DFT results

Within hybrid DFT (HSE06), monoclinic (P21/c) ZrO2 with Nb on 6.25% of cation sites and N on 3.12% of anion sites (stress-free, Zr30Nb2O62N2 SQS supercell, one configuration) is found to have a mean static dielectric constant at fixed strain of 20.3, a lowest eigenvalue of the clamped static dielectric tensor of 16.4, an intermediate principal component of the static permittivity tensor (clamped) of 21.6 and a highest principal component of the static clamped-strain permittivity of 22.7.